Np2Ir3Al in P63/mmc
functional: r2SCAN
max. atomic moment: 3.31 Bohr magnetons
magnetic polarization J: 0.00 T
magnitude of the spin polarisation P at the Fermi energy: 0.0 %
FM stabilisation energy against the most favourable competing order: -163 meV per magnetic atom

PuMgNi<sub>4</sub> in F-43m
functional: r2SCAN
max. atomic moment: 4.62 Bohr magnetons
magnetic polarization J: 0.56 T
magnitude of the spin polarisation P at the Fermi energy: 61 %
FM stabilisation energy against the most favourable competing order: 4 meV per magnetic atom

BaGd<sub>2</sub>Te<sub>4</sub> in Pnma
functional: r²SCAN+rVV10
max. atomic moment: 7.02 Bohr magnetons
magnetic polarization J: 0.00 T
FM stabilisation energy against the most favourable competing order: -1 meV per magnetic atom

VNi<sub>2</sub>Ru in P4/mmm
functional: r2SCAN
max. atomic moment: 0.42 Bohr magnetons
magnetic polarization J: 0.18 T
magnitude of the spin polarisation P at the Fermi energy: 53 %